We ran r2SCAN on interstitial F at the Al3Sc(111)/Ti(0001) coincidence interface (one solute atom per 0.87 nm², matched at 1:4 surface cells, rotated by 0°, Ti strained by -1.6% and -1.6%) (remark: this method missed its lab check; an idealized interface, with no sites tried inside the Ti; the conductor would break within itself first) and found that its Rice-Wang change in the work of separation per solute atom (negative if embrittling) (solute on the Al3Sc fracture surface) is -1.09 eV and its change in the work of separation per area (solute on the Al3Sc fracture surface) is -0.20 J/m².
When the D513 Ni2Al3(11-20) / 7.4 Cl atoms per nm² / D513 Ni2Al3(11-20) junction (listed from the bottom up, close-packed rows parallel) is calculated with PBEsol (remark: the same calculation in r2SCAN missed its lab check; an idealized interface; a lower structure may exist), the work of separation (at the weakest cut) is 0.96 J/m².
We ran RPBE on Ni_Al in Al3Zr (zirconium trialuminide) (I4/mmm) (the 4d Al site, D023 structure) (remark: not checked against measurements) and found that its formation energy relative to that of Ni's most stable site (extreme Al-rich limit, where a native defect costs no energy) is 1.06 eV, its formation energy relative to that of Ni's most stable site (extreme Zr-rich limit, where a native defect costs no energy) is 0.30 eV and its formation energy relative to that of Ni's most stable site (chemical potentials midway between their two extremes) is 0.30 eV.
When the gas-phase reaction Ti(CH3)2Cp2 → TiCp2 + C2H6 is calculated with rev-vdW-DF2//PBE0-D3(BJ) (remark: not checked against measurements), the reaction enthalpy at 298 K is 56.2 kJ/mol.
We ran r2SCAN on an In atom (bonded to 6 O at 2.10 to 2.22 Å) in amorphous In-Zn oxide (In:Zn = 2:1) (defect-free, quenched sample 1) (remark: such values missed their lab check, which had only other elements; a learned potential made the glass) and found that its quadrupole coupling C_Q of ¹¹⁵In is -107 MHz and its field-gradient asymmetry η is 0.33.
We ran a collision-limit estimate on ωB97M-V//PBE0-D3(BJ) on the gas-phase reaction TiMeCl3 → TiMeCl2 + Cl (remark: not checked against measurements) and found that its log10 of an upper bound on the high-pressure rate constant in s⁻¹ (200 °C) is -25.7, its log10 of an upper bound on the high-pressure rate constant in s⁻¹ (300 °C) is -18.2 and its log10 of an upper bound on the high-pressure rate constant in s⁻¹ (400 °C) is -13.0.
When Pt on Si's site in α-quartz SiO2 (P3221) (charge 0, spin 1, about C2 symmetry, nucleus: Si with 4 O at 1.61 to 1.63 Å, 3.17 Å from the atom with the most spin, mean of 2 alike) is calculated with HSE06 (remark: the isotropic part lacks core polarization), the principal ²⁹Si hyperfine value (smallest in size) is 4.58 MHz, the principal ²⁹Si hyperfine value (middle in size) is 5.39 MHz and the principal ²⁹Si hyperfine value (largest in size) is 5.77 MHz.
When the gas-phase dissociative electron attachment e⁻ + HfCl3(Me-amd) → HfCl3⁻ + Me-amd (Me-amd: N,N'-dimethylacetamidinato) is calculated with ωB97M-V//ωB97X-D3(BJ) (remark: not checked against measurements), the thermochemical threshold energy at 0 K is 3.87 eV.
When one H2 molecule in non-crystalline Al2SiO5 (at one cell's bottleneck, in a ring of 4 Al, 4 Si and 8 O atoms, centred 1.62 Å from the nearest atom of the undisturbed glass, closest contact H to O 1.94 Å) is calculated with transition-state theory on r²SCAN+rVV10 (remark: not checked against measurements; a learned potential made the glass; uncertain by an order of magnitude or more; a real film may be far more permeable), the log10 of the permeability in mol/(m s Pa) (that cell's, dilute gas, 25 °C) is -37.0, the log10 of the permeability in mol/(m s Pa) (that cell's, dilute gas, 200 °C) is -28.3, the log10 of the permeability in mol/(m s Pa) (that cell's, dilute gas, 400 °C) is -23.8 and the log10 of the permeability in mol/(m s Pa) (that cell's, dilute gas, 900 °C) is -19.3.
We ran PBE0-D3(BJ) on the gas-phase reaction TiHCl3 → TiCl3 + H (remark: not checked against measurements) and found that its bond dissociation enthalpy at 298 K is 198.5 kJ/mol and its reaction entropy at 298 K and 1 bar is 112 J/(mol K).
We ran scalar-relativistic MP2 on an isolated neutral F–V atom pair (lowest electronic state found, head-on collision, by centre-of-mass energy) (remark: not checked against measurements; less sure, as one determinant describes the pair poorly) and found that its distance of closest approach (at 3000 eV) is 0.2366 Å.
When an In atom (bonded to 4 O; to 5 O without the defect; 2.33 Å from the defect) at an O vacancy holding one H (charge -1; as H on metal; the missing O was bonded to 1 In, 1 Ga and 1 Zn; nearest metals In at 1.7 Å, In at 2.0 Å, In at 2.3 Å, Zn at 2.3 Å and Zn at 3.7 Å) in amorphous In-Ga-Zn oxide (In:Ga:Zn = 5:1:6) is calculated with LAK on r²SCAN geometries (remark: such values missed their lab check, which had only other elements; a learned potential made the glass; the structure isn't a minimum in HSE06; metals trap two of the electrons, and in HSE06 such forms are almost never as stable as charge +1), the quadrupole coupling C_Q of ¹¹⁵In is 216 MHz.
When polar orthorhombic (Pca21) Hf0.5Zr0.5O2 with Ga on 6.25% of the cation sites and compensating vacancies on 1.56% of the O sites ((001) film at +2% biaxial strain, one quasi-random Hf15Zr15Ga2O63 cell, uniform polarization reversal through the tetragonal structure) is calculated with HSE06 on r²SCAN+rVV10 geometries (remark: the tetragonal structure is distorted), the calculated band gap (at the transition state) is 5.0 eV.
We ran r²SCAN-D4//ωB97X-D3(BJ) on the TaS + S⁺ + 2e⁻ channel in the electron ionization of gas-phase TaS2 (remark: not checked against measurements; a ground state's spin is unsure) and found that its thermochemical threshold energy at 0 K is 16.09 eV.
We ran r²SCAN+rVV10 on Bi single atom on pristine 1T-phase HfSe2 monolayer, free-standing (where it lands) and found that its Bader charge of Bi is 0.47 e and its shortest Bi-Se distance is 2.65 Å.
We ran r²SCAN+rVV10 on As-doped wurtzite AlN (8.33% anion substitution) (stress-free, Al48N44As4 cell) and found that its mean Born effective charge of Al (perpendicular to c) is 2.56 e, its mean Born effective charge of Al (along c) is 2.76 e, its mean Born effective charge of N (perpendicular to c) is -2.66 e, its mean Born effective charge of N (along c) is -2.80 e, its mean Born effective charge of As (perpendicular to c) is -1.52 e and its mean Born effective charge of As (along c) is -2.29 e.
We ran ωB97M-V without VV10//ωB97X-D3(BJ) on gaseous PH(OH) (name: hydrido(hydroxo)phosphorus) and found that its dipole moment is 1.02 D.
We ran PW6B95-D3(BJ)//ωB97X-D3(BJ) on the gas-phase formation of MoO2BrCl and SiBrCl3 from MoO2Br2 and SiCl4 via ligand exchange (remark: not checked against measurements) and found that its activation enthalpy at 298 K (from separated reactants, singlet path) is 119.9 kJ/mol.
We ran r²SCAN ΔSCF on r²SCAN+rVV10 geometries on an N atom (bonded to N) of intact adsorbed N2O on amorphous Al2O3 with 7.2 F per nm² (coverage 0.90 per nm²) (remark: not checked against measurements; one small patch, and a learned potential made the glass; the surface is metastable, as it has a lower form) and found that its initial-state part of the N 1s shift (relative to N bonded to N in gaseous N2O) is 2.20 eV.
When H_P in cubic aluminum phosphide (charge +2, H relaxed off the site, no free-carrier scattering, 1e20 defects/cm³) is calculated with PBEsol (partly with r²SCAN force constants) + T-matrix and Boltzmann transport (remark: the same calculation in r2SCAN missed its lab check on dopants that give free carriers; the defect's scattering is probably a little low), the reduction of the lattice thermal conductivity at 300 K is 60 % and the added thermal resistivity at 300 K is 18 m K/kW.
We ran r²SCAN+rVV10 on GaMe3 adsorbed on chlorinated rutile TiO2(110), with 2.6 terminal Cl and 2.6 bridging Cl per nm² (coverage 0.87 per nm², reacted: split into GaCH3 (on Cl and O) and C2H6 (unbound), 2 Ga-C bonds opened and 1 C-C bond formed) (remark: not checked against measurements; electrons probably enter the slab's conduction band, so it's sensitive to the cell and method; depends on the slab's thickness; other products may be lower) and found that its reactive adsorption energy from the gas (negative if exothermic) is -2.72 eV.
We ran binary-encounter-Bethe (BEB) theory on Hartree-Fock orbitals with an ωB97M-V threshold on gaseous Hf(MeCp)Me(OMe) (name: methoxo(methyl)(methylcyclopentadienyl)hafnium) (remark: not checked against measurements; Hartree-Fock's electronic state may differ from DFT's) and found that its total electron-impact ionization cross section at 50 eV is 24.2 Å², its total electron-impact ionization cross section at 70 eV is 25.5 Å², its total electron-impact ionization cross section at 100 eV is 24.7 Å², its total electron-impact ionization cross section at 200 eV is 19.6 Å², its total electron-impact ionization cross section at 500 eV is 11.5 Å² and its total electron-impact ionization cross section at 1000 eV is 6.97 Å².
When the reaction [C5H14NSi]* + RuCp2 → C5H5* + [C5H14NSi]Ru(C5H5)* (RuCp2 = bis(cyclopentadienyl)ruthenium) at a full inhibitor layer of (dimethylamino)trimethylsilane (bound by SiMe3(NMe2) → SiC5H14N* + ½ H2; 1.9 per nm²) on Ru(0001) (clean surface) (1.57 nm² cell, gas at 10 Pa) is calculated with transition-state theory on optB88-vdW//r²SCAN+rVV10 (remark: not checked against measurements; from a constrained structure, not a true saddle; the final products' energy is unknown; with estimated vibrations), the log10 of the net rate per site in s⁻¹, ignoring competing reactions (150 °C) is -28.3, the log10 of the net rate per site in s⁻¹, ignoring competing reactions (250 °C) is -22.9 and the log10 of the net rate per site in s⁻¹, ignoring competing reactions (350 °C) is -19.3.
We ran RPBE on rescaled rev-vdW-DF2 geometries on a single O-for-Si substitution 0.3 Å under the mixed Ni–Si termination of NiSi(111) (axes b < a < c, O relaxes off the site) (remark: the same calculation in rev-vdW-DF2 missed its lab check on pure metals) and found that its substitution energy (O taken from gaseous H2O minus H2, Si returned to solid Si) is 0.45 eV.